First-principles data

ordered Mg0.25Cd0.75O (Amm2) was studied in SevenNet-l3i5 (machine-learned potential), where its formation energy equals -1.38 eV per atom.
tin(IV) nitride (I-43d) was studied in PBE, where its formation energy equals 0.33 eV per atom.